* ordered NaMg₀.₅Zn₀.₅As (P4̄m2), neutral point defect Hᵢ, (001) biaxial strain ε = -2%, 24-atom cell, relative to the pure elements: PET-OMat-S (machine-learned potential) defect formation energy 1.14 eV
* Ti2SiGe (P21/m), neutral Ti vacancy (site 2 of 4), 32-atom cell: DFT (r2SCAN) density of states within about 0.4 eV of the Fermi level 0.473 states/eV per atom